First-principles data

| Formula | System | Theory | Remark | IR band intensity per simulation cell (electric field along the surface normal) [km/mol] |
|---|---|---|---|---|
| α-cristobalite SiO2(101) surface with 4.9 single silanol groups per nm² | band of the bend of OH bonded to Hf and Si (one mode per cell) at the reacting site after the step O-SiMe3* + HfCl4 → O-HfCl3* + SiMe3Cl (earlier: SiMe3(NMe2) binds at O-H and loses NMe2 as HNMe2), 1.6 nm² per periodic cell | rev-vdW-DF2 | not checked against measurements; the product may have lower forms | 110 |
| hydroxylated α-Al2O3(0001), with 15.3 bridging OH per nm² | band of the umbrella of CH3 bonded to Si (3 modes per cell) at the reacting site before the step O-SiMe3* + ZnEt2 → O-ZnEt* + SiMe3Et (earlier: SiMe3(NMe2) binds at O-H and loses NMe2 as HNMe2), 1.4 nm² cell | r²SCAN+rVV10 | not checked against measurements | 30 |
| Si(100)-(2×1)-H phase with all dimers doubly occupied as H–Si–Si–H | band of the rock of CH3 bonded to Al (the lower in wavenumber of 2 such; 2 modes per cell) at the reacting site after the step Si-H* + AlMe3 → Si-AlMe2* + CH4, 1.2 nm² per periodic cell | DFT-PBEsol | not checked against measurements; the product may have lower forms | 0.5 |
| a-InGaZnO4 terminated by OH at an areal density of 6.9 nm⁻² | band of the Zr-Cl stretch of Cl bonded to Zr (one mode per cell) at the reacting site before the step O-ZrCl3* + H2O → O-ZrCl2(OH)* + HCl (earlier: ZrCl4 binds at O-H and loses Cl as HCl), 1.2 nm² per periodic cell | r²SCAN+rVV10 | not checked against measurements; one small patch, and a learned potential made the glass; other bonds also changed, which the equation doesn't show | 55 |
| clean Mo(110) surface | band of the antisymmetric deformation of CH3 bonded to N (the higher in wavenumber of 2 such; 2 modes per cell) at the reacting site after the step SiMe3(NMe2) → SiMe3* + NMe2*, 1.1 nm² per periodic cell | rev-vdW-DF2 | not checked against measurements; the product may have lower forms | 5.5 |
| Ge(100)-(2×1) with 0.5 ML SH and 0.5 ML H (one of each on every dimer, SH all on one side of the row) | band of the S-H stretch of weakly hydrogen-bonded SH bonded to Ge (the higher in wavenumber of 2 such; one mode per cell) at the reacting site after the step S-H* + Hf(NMe2)4 → S-Hf(NMe2)3* + HNMe2, 1.3 nm² per periodic cell | DFT-PBEsol | not checked against measurements; the product may have lower forms | 0.0 |
| β-Si3N4(0001) surface terminated with 6.0 NH2 and 6.0 NH per nm² | band of the wag of NH2 bonded to Hf and Si (mixed with the twist of NH2 bonded to Hf and Si; the highest in wavenumber of 3 such; one mode per cell) at the reacting site before the step N-HfCl3* + N2H4 → N-HfCl2(NHNH2)* + HCl (earlier: HfCl4 binds at N-H and loses Cl as HCl), 1.5 nm² per periodic cell | rev-vdW-DF2 | not checked against measurements | 35 |